Crystal; Symmetry; Case; Theory; Remark; Result
monoclinic Ag2HgGeTe3S; Cm, #8; Ni interstitial; r2SCAN+rVV10, against HSE06's band edges; -; "donor CTL below the CB minimum 0.36 eV; deepest defect level measured from the nearest band edge 0.36 eV"
orthorhombic WMoO6; Amm2, #38; vanadium incorporated on the Mo sublattice; r2SCAN, against HSE06's band edges; -; "donor CTL below the CB minimum 1.61 eV; acceptor level above the VBM 1.12 eV; deepest defect level measured from the nearest band edge 1.12 eV"
orthorhombic AsS; Pbcn, #60; F interstitial; r2SCAN+rVV10, against HSE06's band edges; -; "donor CTL below the CB minimum 0.57 eV; acceptor level above the VBM 0.64 eV; deepest defect level measured from the nearest band edge 0.57 eV"
tetragonal Y3Si6N11; P4bm, #100; H interstitial; r2SCAN, against HSE06's band edges; -; "donor CTL below the CB minimum 1.83 eV; deepest defect level measured from the nearest band edge 1.83 eV; acceptor level above the VBM 2.48 eV; defect formation energy of interstitial hydrogen in the +1 charge state for EF at the top of the valence band -0.93 eV"
MgP2; Pna21; Si on P's site; r2SCAN, against HSE06's band edges; -; "donor CTL below the CB minimum 1.68 eV; deepest defect level measured from the nearest band edge 0.95 eV; acceptor level above the VBM 1.09 eV; defect capture barrier Eb (classical) 0.93 eV; E_peak of the acceptor emission 0.88 eV"
orthorhombic Ag2S3; Fdd2, #43; Bi incorporated on the S sublattice; r2SCAN+rVV10, against HSE06's band edges; -; "donor CTL below the CB minimum 1.55 eV; acceptor level above the VBM 0.48 eV; deepest defect level measured from the nearest band edge 0.48 eV; photon energy ħω_max at the maximum of the defect emission band 1.08 eV; defect capture barrier Eb (classical) 1.86 eV"
tetragonal MgGeP2; I-42d, #122; Cr incorporated on the Ge sublattice; r2SCAN, against HSE06's band edges; -; "donor CTL below the CB minimum 1.96 eV; acceptor level above the VBM 1.35 eV; deepest defect level measured from the nearest band edge 0.76 eV; photon energy ħω_max at the maximum of the defect emission band 1.12 eV; defect capture barrier Eb (classical) 1.38 eV"
alacranite (As8S9); -; Si incorporated on the As sublattice; r2SCAN+rVV10, against HSE06's band edges; -; "donor CTL below the CB minimum 1.85 eV; acceptor level above the VBM 1.41 eV; deepest defect level measured from the nearest band edge 0.98 eV; photon energy ħω_max at the maximum of the defect emission band 0.93 eV; defect capture barrier Eb (classical) 0.44 eV"
orthorhombic Si2ON2; Cmc21, #36; Ag interstitial; r2SCAN, against HSE06's band edges; -; "donor CTL below the CB minimum 1.66 eV; deepest defect level measured from the nearest band edge 1.66 eV; acceptor level above the VBM 4.95 eV"
monoclinic Cd2Zn2TeSe3; C2, #5; Bi incorporated on the Te sublattice; r2SCAN+rVV10, against HSE06's band edges; -; "donor CTL below the CB minimum 1.38 eV; acceptor level above the VBM 0.88 eV; deepest defect level measured from the nearest band edge 0.88 eV; photon energy ħω_max at the maximum of the defect emission band 0.64 eV; defect capture barrier Eb (classical) 0.40 eV"
trigonal ZnHfN2; P3m1, #156; Ag interstitial; r2SCAN, against HSE06's band edges; -; "donor CTL below the CB minimum 0.39 eV; acceptor level above the VBM 2.97 eV; deepest defect level measured from the nearest band edge 0.39 eV"
orthorhombic BaTe2O6; Cmcm, #63; As incorporated on the Te sublattice; r2SCAN, against HSE06's band edges; -; "donor CTL below the CB minimum 1.84 eV; acceptor level above the VBM 1.53 eV; deepest defect level measured from the nearest band edge 1.53 eV"
ferroelectric LiTaO3; R3c, #161; Tc incorporated on the Ta sublattice; r2SCAN, against HSE06's band edges; -; "donor CTL below the CB minimum 2.87 eV; acceptor level above the VBM 2.73 eV; deepest defect level measured from the nearest band edge 2.66 eV"
SrIn2O4; Pnma; Ag on In's site; r2SCAN, against HSE06's band edges; -; "donor CTL below the CB minimum 2.21 eV; acceptor level above the VBM 1.96 eV; deepest defect level measured from the nearest band edge 1.51 eV"
MgHg2CdS4; I-42m; interstitial Cu; a hydrogen-like model (on r2SCAN+rVV10's band mass); a hydrogen-like estimate; "donor CTL below the CB minimum 0.01 eV; deepest defect level measured from the nearest band edge 0.01 eV"
lakargiite (CaZrO3); -; Co interstitial; r2SCAN, against HSE06's band edges; -; "donor CTL below the CB minimum 1.39 eV; acceptor level above the VBM 4.38 eV; deepest defect level measured from the nearest band edge 2.65 eV"